Calculated properties

PbTiO2S in P4/mmm was studied in DFT-r2SCAN, where its cell volume per atom equals 15.4 Å³/atom.
CdZn<sub>2</sub>Te<sub>3</sub> in C222 was studied in PET-OMat-S (machine-learned potential), where its cell volume per atom equals 28.4 Å³/atom.